DFT results

| Compound | Symmetry | Theory | Result |
|---|---|---|---|
| GaVF6 | R-3 | r2SCAN+U | C15 -3.9 GPa |
| triclinic CaAg2F6 | P-1 | r2SCAN+rVV10 | C24 -13.8 GPa; C25 -4.1 GPa; C26 6.6 GPa; C34 -4.1 GPa; C35 -0.5 GPa; C36 6.7 GPa |
| orthorhombic TmAsSe | Pnma | r²SCAN | C11 150 GPa; C12 42.2 GPa; C13 42.7 GPa; C22 167 GPa; C23 57.3 GPa; C33 157 GPa |
| orthorhombic WCo2B4 | Immm | r²SCAN | C44 189 GPa; C55 206 GPa; C66 193 GPa |